BEEF-vdW gives RbInSe (Cmcm) a cell volume per atom of 36.8 Å^3/atom.